DFT results

## ligand redistribution MoF$_{6}$(g) + SiCl$_{4}$(g) → MoClF$_{5}$(g) + SiCl$_{3}$F(g)
transition-state theory with Eckart tunneling on ωB97M-V//ωB97X-D3(BJ) results
remark: not checked against measurements
log10 of the rate constant in cm³ molecule⁻¹ s⁻¹ (100 °C, high-pressure limit): -31.6
log10 of the rate constant in cm³ molecule⁻¹ s⁻¹ (200 °C, high-pressure limit): -28.0
log10 of the rate constant in cm³ molecule⁻¹ s⁻¹ (300 °C, high-pressure limit): -25.6
log10 of the rate constant in cm³ molecule⁻¹ s⁻¹ (400 °C, high-pressure limit): -24.0

## supported Ag_6 cluster on bare m-HfO$_{2}$($\bar{1}$11), unreacted with the surface
DFT-PBEsol results
remark: the same calculation in r2SCAN+rVV10 missed its lab check; the flat form isn't level
energy of the heaped or upright form less the flat-lying form: -0.04 eV

## an isolated pair of neutral Na and Br atoms, lowest electronic state found, head-on collision, by centre-of-mass energy
scalar-relativistic LDA results
remark: not checked against measurements
distance of closest approach (at 1000 eV): 0.4589 Å
distance of closest approach (at 3000 eV): 0.3021 Å

## the gas-phase protolysis Ga(C2H5)3 + HCl → Ga(C2H5)2Cl + C2H6
CCSD(T)//ωB97X-D3(BJ) results
remark: the same calculation in ωB97M-V missed its lab check on activation energies; its basis overbinds saddles with such heavy atoms, so the barrier is probably too low
activation enthalpy at 298 K (from separated reactants, singlet path): 12.3 kJ/mol

## the aqueous cleavage of the Ge-Ge bond of GeH2(GeH3)-GeH3 (a cluster model of germanium) by NH3, 3 further explicit waters, etchant at 1 mol/L, direct path with no adduct
ωB97M-V/C-PCM//B3LYP-D4 results
remark: this method missed its lab check; no saddle was found, so a constrained structure stands in for it; in ωB97M-V/SMD it lies below a neighboring minimum, so is no barrier from that side
Gibbs energy of the first transition state relative to the separated reactants (Ge-N forms and Ge-Ge breaks, 25 °C): 142.3 kJ/mol

## amorphous In-Ga-Zn oxide (In:Ga:Zn = 10:1:1), In atom (bonded to 5 O; to 6 O without the defect; 2.26 Å from the defect) at an O vacancy (charge +2; the missing O was bonded to 3 In; nearest metals In at 2.3 Å, In at 2.5 Å, In at 3.0 Å, In at 3.2 Å and In at 3.5 Å)
DFT (r2SCAN) results
remark: such values missed their lab check, which had only other elements; a learned potential made the glass
quadrupole coupling C_Q of ¹¹⁵In: -225 MHz
field-gradient asymmetry η: 0.83

## interstitial H in amorphous In-Ga-Zn oxide (In:Ga:Zn = 3:1:2), mean over samples
hybrid DFT (HSE06) results
remark: a learned potential made the glass; not checked against measurements; the RPA puts such levels lower in energy
transition level below conduction band (+1/-1, between each charge's most stable site, counting only the hydride at -1): -1.05 eV

## rutile SnO$_{2}$, Nb incorporated on the Sn sublattice, charge +1, no free-carrier scattering, 1e20 defects/cm³
PBEsol (partly with r2SCAN force constants) + T-matrix and Boltzmann transport results
remark: the same calculation in r2SCAN missed its lab check on dopants that give free carriers; the defect's scattering is probably a little low; the change in the bonds probably reaches beyond the atoms calculated
mean phonon-defect scattering rate (1.5 THz): 0.45 ns⁻¹
mean phonon-defect scattering rate (2 THz): 8.9 ns⁻¹
mean phonon-defect scattering rate (3 THz): 31 ns⁻¹
mean phonon-defect scattering rate (4 THz): 22 ns⁻¹
mean phonon-defect scattering rate (6 THz): 33 ns⁻¹
mean phonon-defect scattering rate (8 THz): 88 ns⁻¹

## C (Fd-3m), Cu on C's site, charge 0, spin 3/2, about Td symmetry, nucleus: C with 4 C at 1.54 to 1.55 Å, 2.96 Å from the atom with the most spin, mean of 12 alike
hybrid DFT (HSE06) results
isotropic ¹³C hyperfine coupling a: 2.30 MHz
axial ¹³C hyperfine coupling b (A∥ = a + 2b): -0.39 MHz
net spin on the atom (in its Voronoi cell): 0.011 electrons
net s spin on the atom (in its PAW sphere): 0.001 electrons
net p spin on the atom (in its PAW sphere): 0.008 electrons

## hydroxylated α-cristobalite SiO$_{2}$(101) (single silanols, 4.9 OH/nm²), reaction O-SiH2(NEt2)* + H → O-SiH2(NEtCHMe)* + H2 (hydrogen abstraction by a radical; following O-H* + SiH2(NEt2)2 → O-SiH2(NEt2)* + HNEt2; the grafted Si is bonded to one O of the surface), 1.63 nm² cell
transition-state theory on RPBE//r2SCAN+rVV10 results
remark: not checked against measurements
log10 of the rate of crossing the barrier in s⁻¹ (from the gas at 1 Torr, per free site, 100 °C): 5.2
log10 of the rate of crossing the barrier in s⁻¹ (from the gas at 1 Torr, per free site, 200 °C): 5.2
log10 of the rate of crossing the barrier in s⁻¹ (from the gas at 1 Torr, per free site, 300 °C): 5.2
log10 of the rate of crossing the barrier in s⁻¹ (from the gas at 1 Torr, per free site, 400 °C): 5.2

## defect complex of an oxygen vacancy and an added nitrogen atom near the a-SiO$_{2}$/a-InGaZnO$_{4}$ heterointerface, 1.3 Å into the amorphous InGaZnO4 from interface 1
HISS results
remark: one site in one model; the glass itself may hold the carrier; the same calculation in HSE06 missed its lab check
transition level above valence band of amorphous InGaZnO4 (0/-1): 2.83 eV

## Si(110) surface with all other surface sites capped by H, reaction AsH3(g) → AsH2* + H* (dissociative adsorption) at two top atoms that surface each other across a trough (bare Si and bare Si), 1.25 nm² cell
rev-vdW-DF2//r2SCAN+rVV10 results
remark: not checked against measurements
adsorption energy before reaction (negative if bound): -0.25 eV
reaction energy (from the separated reactants to the product): -2.61 eV